crystal	space group	theory	result
C8H8BrNO2	P21	r²SCAN+rVV10	V_zz at the N nucleus -7.65 ×10²¹ V/m²; N quadrupolar asymmetry parameter η_Q 0.36; N quadrupolar coupling magnitude 3.78 MHz; highest nuclear quadrupole resonance frequency of nitrogen 3.18 MHz; V_zz at the Br nucleus 74.2 ×10²¹ V/m²; Br quadrupolar asymmetry parameter η_Q 0.03
In2TiTa2Se6	C2/m	r²SCAN+rVV10	λ at the reflectance dip 430 nm; dip reflectance 31 %
Sc₅GeSb₂	#62	r2SCAN	Fermi-level density of states 0.76 per eV per atom
Li₂GeF₆	#150	r2SCAN	energy separation between the two highest valence bands 0.00 eV
HfNiCu₄	#216	r2SCAN	interband ε_2 at 0.5 eV 108; interband ε_2 at 0.75 eV 66; interband ε_2 at 1 eV 33; interband ε_2 at 1.25 eV 12; interband ε_2 at 1.5 eV 21; interband ε_2 at 2 eV 33
LiEu₂IrO₆	#14	r2SCAN	shear elastic modulus 55.9 GPa; E-modulus 144 GPa; Poisson's ratio σ 0.29; mass density 8.45 g/cm³; incompressibility K 112 GPa; A^U 0.41
Co₁₂Pt₁₇	#217	r2SCAN	shortest Co–Co bond length 2.34 angstrom; shortest Co–Pt distance 2.55 angstrom; shortest Pt–Pt bond length 2.71 angstrom
CsAg₄Pb₃Cl₁₂	#155	r²SCAN+rVV10	computed SOC-corrected band gap 0.00 eV
Rh₂AgSn₂	#127	r2SCAN	compression modulus 149 GPa
Sr2AgAu3In4	P-4m2	r2SCAN	interband ε_2 at 0.5 eV 92; interband ε_2 at 0.75 eV 33; interband ε_2 at 1 eV 26; interband ε_2 at 1.25 eV 20; interband ε_2 at 1.5 eV 18; interband ε_2 at 2 eV 16
SbPO₂Cl₆	#14	r²SCAN+rVV10	2p orbital population per O atom (occupied states) 5.0; oxygen 2p band centre (filled states only, valence band top at zero) -3.61 eV; 3p orbital population per Cl atom (occupied states) 5.3; chlorine 3p band centre (filled states only, valence band top at zero) -1.56 eV
LaNpN₂Te	#63	r2SCAN	energy above the convex hull 0.0 meV atom⁻¹; E_coh per atom 5.71 eV atom⁻¹; mass density 8.28 g/cm³; energy of formation including the spin-orbit interaction -1.701 eV atom⁻¹
ErHg	Pm-3m	r2SCAN	5d orbital population per Er atom (occupied states) 2.4; centre of gravity of the occupied Er 5d states with respect to the Fermi energy -2.32 eV; 5d orbital population per Hg atom (occupied states) 9.8; centre of gravity of the occupied Hg 5d states with respect to the Fermi energy -7.90 eV
K₇TaAs₄	#31	r²SCAN+rVV10	average electron effective mass 2.40 m₀
BaRhPt	#74	r2SCAN	abs. cross section per particle volume (small sphere in water, 400–700 nm) 19 μm²/μm³; abs. cross section per particle volume (small sphere in water, 700–1350 nm) 5.1 μm²/μm³
ZnMn₄F₁₀	#166	HSE06	computed bandgap 4.91 eV
La₃CuAg₂	#123	r2SCAN	ω_p 4.58 eV; rms Fermi velocity ⟨v_F²⟩^(1/2) 5.39 ×10⁵ m/s; ρ·λ 13.2 ×10⁻¹⁶ Ω m²; ħω_p,min 3.85 eV; largest intraband plasma frequency 4.91 eV; product of resistivity and electron mean free path along the most favourable axis 11.7 ×10⁻¹⁶ Ω m²
TiV₂Se₄	#43	r2SCAN	volume per atom 20.1 Å^3/atom
stannite Ag₂CdSnS₄	-	r²SCAN+rVV10	average electron effective mass 0.14 m₀
Sc₂IrCuAl₄	#38	r2SCAN	elastic modulus c44 59.0 GPa; elastic modulus c55 76.8 GPa; elastic modulus c66 108 GPa
CuAuAl	#40	r2SCAN	abs. cross section per particle volume (small sphere in water, 400–700 nm) 17 μm²/μm³; abs. cross section per particle volume (small sphere in water, 700–1350 nm) 4.9 μm²/μm³
LaPuN₂I	#11	r²SCAN shifted to the HSE06 gap	RI (long-wavelength limit) 2.51; electronic part of the relative permittivity (ε_el) 6.28; refractive index n (λ = 589 nm) 3.02; long-wavelength refractive-index anisotropy 0.330; optical birefringence at 589 nm 0.888; absorption threshold for vertical transitions at α = 1 μm⁻¹ 1.97 eV
La₂YAg	#99	r2SCAN	orbital-resolved DOS at E_F for La 5d (eV⁻¹ per La atom) 0.87; orbital-resolved DOS at E_F for La 4f (eV⁻¹ per La atom) 0.097; orbital-resolved DOS at E_F for Y 4d (eV⁻¹ per Y atom) 0.79; orbital-resolved DOS at E_F for Ag 4d (eV⁻¹ per Ag atom) 0.049
Ru₂Ir₃	#11	r2SCAN	Fermi-level density of states 0.97 per eV per atom
In2(N2H6)F8·2H2O	P-1	r²SCAN+rVV10 shifted to the HSE06 gap	RI (long-wavelength limit) 1.48; electronic part of the relative permittivity (ε_el) 2.18; refractive index n (λ = 589 nm) 1.49; long-wavelength refractive-index anisotropy 0.033; optical birefringence at 589 nm 0.033; Abbe number 86
Ca₃Mg₂Zn	#63	r2SCAN	V_zz at the Mg nucleus -0.56 ×10²¹ V/m²; Mg quadrupolar asymmetry parameter η_Q 0.47; Mg quadrupolar coupling magnitude 2.71 MHz; highest nuclear quadrupole resonance frequency of magnesium 0.783 MHz; V_zz at the Zn nucleus 1.86 ×10²¹ V/m²; Zn quadrupolar asymmetry parameter η_Q 0.18
Y₃RhSi₂	#62	HSE06	computed bandgap 0.00 eV
K3Sc3NpTe8	R-3m	r²SCAN+rVV10	mean Bader basin volume V_Bader of K 22.5 Å^3; mean Bader basin volume V_Bader of Sc 11.9 Å^3; mean Bader basin volume V_Bader of Np 22.1 Å^3; mean Bader basin volume V_Bader of Te 47.9 Å^3
CaYPt₂	#123	r2SCAN	shortest Y–Pt distance 2.95 angstrom; shortest Ca–Pt distance 3.09 angstrom
Y₄N₃S	#166	r2SCAN	elastic modulus c11 276 GPa; elastic modulus c12 77.0 GPa; elastic modulus c13 76.8 GPa; elastic modulus c33 268 GPa; elastic modulus c44 107 GPa; elastic modulus c14 -7.7 GPa
TaO(PO₄)	#62	r2SCAN	average electron effective mass 1.00 m₀
Mg₂HfFe₉	#166	r2SCAN	E_form 0.08 eV atom⁻¹